First-principles data

| Formula | Symmetry | Functional | Formation enthalpy [eV atom⁻¹] |
|---|---|---|---|
| V2NAs | #194 | DFT (PBEsol) | -0.89 |